Calculated properties

compound & space group & case & functional & remark & result \\
\hline
HgZn3S2Se2 & P3m1 & - & DFT (PBEsol) & - & Debye temperature Θ$_D$ from the average sound velocity 248.7 K \\
ZrPtS$_2$Se$_2$ & - & ultrathin sheet & DFT (PBEsol) & doubtful & E$_{vac}$ − E$_{VBM}$ 5.70 eV \\
tetragonal Sn$_2$Si$_3$Ge$_5$ & I$\bar{4}$m2, #119 & - & DFT (PBE) & doubtful: it includes the strain energy of another functional's geometry & E$_f$ 0.09 eV per atom \\
B6N5P & R3 & - & GFN1-xTB (tight binding) & without LO-TO splitting & highest optical phonon frequency at Γ 1098 cm⁻¹ \\
InGaAs2 & P3m1 & on the lattice of InGaP2 & DFT (PBEsol) & - & lowest optical phonon frequency at Γ (imaginary shown as negative) 13.46 cm⁻¹ \\
rhombohedral Al$_2$AsSb & R3m, #160 & under biaxial strain of +2% in the (11$\bar{2}$0) plane & CHGNet 0.3.0 (machine-learned potential) & without LO-TO splitting & highest optical phonon frequency at Γ 279 cm⁻¹ \\
SrAl2SnO6 & I-42m & at 2 GPa & r2SCAN meta-GGA & - & conduction-band effective mass 0.38 m0 \\
LaTiO2Se & P4/mmm & - & PW91+U & - & average DOS within approximately ±0.2 eV of the Fermi level 0.393 states/eV per atom \\